DFT results

Hf2ZrNi4P4 (I-42m) was studied in PBEsol+DMFT, where its largest lasting moment of a d shell in the paramagnet equals 0.050 μB, its largest instantaneous moment of a d shell equals 0.972 μB and its mass enhancement of the quasiparticles equals 1.165.
Within PBEsol+DMFT, As2Cr (Pnn2, #34) (P = 5 GPa) is found to have a largest lasting moment of a d shell in the paramagnet of 2.473 μB and a largest instantaneous moment of a d shell of 2.881 μB.
NiReSn (F-43m, #216) was studied in PBEsol+DMFT, where its largest lasting moment of a d shell in the paramagnet equals 0.124 μB, its largest instantaneous moment of a d shell equals 1.023 μB and its mass enhancement of the quasiparticles equals 1.081.
Within PBEsol+DMFT, RhAsS (Pmn21) is found to have a largest lasting moment of a d shell in the paramagnet of 0.000 μB and a largest instantaneous moment of a d shell of 1.178 μB.
Cl6RhSr (R-3m, #166) was studied in PBEsol+DMFT, where its largest lasting moment of a d shell in the paramagnet equals 0.750 μB and its largest instantaneous moment of a d shell equals 1.416 μB.
Within PBEsol+DMFT, CrHfN2W2 (P4mm, #99) (in the TiW2CrN2 lattice) is found to have a largest lasting moment of a d shell in the paramagnet of 0.000 μB, a largest instantaneous moment of a d shell of 1.784 μB and a mass enhancement of the quasiparticles of 1.034.
As3Mo2 (C2/m, #12) (uniaxial strain ε = -2% along [001]) was studied in PBEsol+DMFT, where its largest lasting moment of a d shell in the paramagnet equals 0.129 μB, its largest instantaneous moment of a d shell equals 1.758 μB and its mass enhancement of the quasiparticles equals 1.102.
Within PBEsol+DMFT, Cr2MoSe4Te2 (P3m1) (at 4.5 GPa) (remark: not the ground state) is found to have a largest lasting moment of a d shell in the paramagnet of 0.396 μB, a largest instantaneous moment of a d shell of 2.098 μB and a mass enhancement of the quasiparticles of 1.456.
Co7CuN2 (P4/mmm, #123) was studied in PBEsol+DMFT, where its largest lasting moment of a d shell in the paramagnet equals 1.750 μB and its largest instantaneous moment of a d shell equals 1.936 μB.
Within PBEsol+DMFT, rutile O2V is found to have a largest lasting moment of a d shell in the paramagnet of 0.656 μB, a largest instantaneous moment of a d shell of 1.574 μB and a mass enhancement of the quasiparticles of 2.053.
Within PBEsol+DMFT, Fe2N3NaSr2 (Cc, #9) (in the NaBa2Fe2N3 lattice) is found to have a largest lasting moment of a d shell in the paramagnet of 2.944 μB and a largest instantaneous moment of a d shell of 3.152 μB.
Within PBEsol+DMFT, AgNi5Se (P4/mmm, #123) is found to have a largest lasting moment of a d shell in the paramagnet of 0.308 μB, a largest instantaneous moment of a d shell of 1.013 μB and a mass enhancement of the quasiparticles of 1.892.
FeNi9Li2 (P4/mmm) was studied in PBEsol+DMFT, where its largest lasting moment of a d shell in the paramagnet equals 2.399 μB and its largest instantaneous moment of a d shell equals 2.664 μB.
Al4Fe7Ga (P-3m1, #164) was studied in PBEsol+DMFT, where its largest lasting moment of a d shell in the paramagnet equals 1.591 μB and its largest instantaneous moment of a d shell equals 2.229 μB.
B19 AuTi (uniaxially strained by +1.5% along [010], zero transverse strain) was studied in PBEsol+DMFT, where its largest lasting moment of a d shell in the paramagnet equals 0.610 μB, its largest instantaneous moment of a d shell equals 1.750 μB and its mass enhancement of the quasiparticles equals 1.641.
Ni3Sb2 (Ibam, #72) (+1% (001) biaxial strain) was studied in PBEsol+DMFT, where its largest lasting moment of a d shell in the paramagnet equals 0.050 μB, its largest instantaneous moment of a d shell equals 0.978 μB and its mass enhancement of the quasiparticles equals 1.291.